Calculated properties

According to r²SCAN+rVV10, Ta2Te3 (P21/m) has a colour CIELAB (L*) of 67, a colour CIELAB (a*) of 4, a colour CIELAB (b*) of 0.00 and a colour CIELAB (C*) of 4. According to r²SCAN+rVV10, PtTeS (P3m1) has a colour CIELAB (L*) of 80, a colour CIELAB (a*) of -1, a colour CIELAB (b*) of -4 and a colour CIELAB (C*) of 4. At the r2SCAN level, Mg3Pd4Au intermetallic (Pmmm) shows a colour CIELAB (L*) of 82, a colour CIELAB (a*) of 0.00, a colour CIELAB (b*) of 3 and a colour CIELAB (C*) of 3. According to r2SCAN, BaAg9In2 intermetallic (R-3m) has a colour CIELAB (L*) of 87, a colour CIELAB (a*) of 4, a colour CIELAB (b*) of 6 and a colour CIELAB (C*) of 7. At the r2SCAN level, Zr3RuCu2 intermetallic (P-3m1) shows a colour CIELAB (L*) of 78, a colour CIELAB (a*) of 2, a colour CIELAB (b*) of 5 and a colour CIELAB (C*) of 5. At the r2SCAN level, BaPd2As2 (P4/mmm) shows a colour CIELAB (L*) of 68, a colour CIELAB (a*) of -1, a colour CIELAB (b*) of 5 and a colour CIELAB (C*) of 5. According to r2SCAN, La3Zn8Ga3 intermetallic (C2/m) has a colour CIELAB (L*) of 84, a colour CIELAB (a*) of 0.00, a colour CIELAB (b*) of 2 and a colour CIELAB (C*) of 2. At the r2SCAN level, MgHfAu4 intermetallic (C2/m) shows a colour CIELAB (L*) of 75, a colour CIELAB (a*) of -1, a colour CIELAB (b*) of 4 and a colour CIELAB (C*) of 4. At the r2SCAN level, Sc5CuAl4 (P4/mmm) shows a colour CIELAB (L*) of 79, a colour CIELAB (a*) of -2, a colour CIELAB (b*) of 3 and a colour CIELAB (C*) of 4. According to r²SCAN+rVV10, SrAlBi intermetallic (Pnma) has a colour CIELAB (L*) of 76, a colour CIELAB (a*) of -2, a colour CIELAB (b*) of 0.00 and a colour CIELAB (C*) of 2. At the r2SCAN level, gold gallium silicide (Au8GaSi2) (C2/m) shows a colour CIELAB (L*) of 88, a colour CIELAB (a*) of 0.00, a colour CIELAB (b*) of 8 and a colour CIELAB (C*) of 8. At the r2SCAN level, HgAg5SbO6 (P-31c) shows a colour CIELAB (L*) of 56, a colour CIELAB (a*) of -1, a colour CIELAB (b*) of -1 and a colour CIELAB (C*) of 1. At the r2SCAN level, La3Pt2Ge4 (C2/m) shows a colour CIELAB (L*) of 75, a colour CIELAB (a*) of 0.00, a colour CIELAB (b*) of 4 and a colour CIELAB (C*) of 4. At the r2SCAN level, NiAuSn6 intermetallic (R-3) shows a colour CIELAB (L*) of 91, a colour CIELAB (a*) of 1, a colour CIELAB (b*) of 0.00 and a colour CIELAB (C*) of 2. According to r2SCAN, silver zinc aluminum sulfide (Ag2ZnAlS4) (I-4) has a colour CIELAB (L*) of 39, a colour CIELAB (a*) of 1, a colour CIELAB (b*) of -9 and a colour CIELAB (C*) of 9. At the r2SCAN level, cobalt palladium platinum silicide (Co2PdPtSi2) (P4mm) shows a colour CIELAB (L*) of 75, a colour CIELAB (a*) of -2, a colour CIELAB (b*) of -2 and a colour CIELAB (C*) of 3. According to r²SCAN+rVV10, ordered LaSe0.5S0.5 (Pmmn) has a colour CIELAB (L*) of 59, a colour CIELAB (a*) of 25, a colour CIELAB (b*) of 10 and a colour CIELAB (C*) of 27. According to r2SCAN, La2Ni4ZnSi3 (P-4m2) has a colour CIELAB (L*) of 76, a colour CIELAB (a*) of 2, a colour CIELAB (b*) of 7 and a colour CIELAB (C*) of 7. At the r2SCAN level, lanthanum tin germanide (LaSnGe) (Cmcm) shows a colour CIELAB (L*) of 79, a colour CIELAB (a*) of 5, a colour CIELAB (b*) of 8 and a colour CIELAB (C*) of 10. At the r2SCAN level, strontium gallium germanide (SrGa2Ge2) (Pnma) shows a colour CIELAB (L*) of 79, a colour CIELAB (a*) of -1, a colour CIELAB (b*) of -3 and a colour CIELAB (C*) of 3. According to r2SCAN, titanium zinc selenide (Ti6ZnSe2) (P-62m) has a colour CIELAB (L*) of 78, a colour CIELAB (a*) of 2, a colour CIELAB (b*) of 3 and a colour CIELAB (C*) of 4. At the r²SCAN+rVV10 level, GaGeSb (R-3m) shows a colour CIELAB (L*) of 73, a colour CIELAB (a*) of -1, a colour CIELAB (b*) of -4 and a colour CIELAB (C*) of 4. At the r2SCAN level, Ba2Pd3AgGa4 intermetallic (P-4m2) shows a colour CIELAB (L*) of 87, a colour CIELAB (a*) of -7, a colour CIELAB (b*) of 13 and a colour CIELAB (C*) of 14. At the r²SCAN+rVV10 level, ordered Tl3Te1.5S0.5 (C2/m) shows a colour CIELAB (L*) of 76, a colour CIELAB (a*) of -2, a colour CIELAB (b*) of 0.00 and a colour CIELAB (C*) of 2.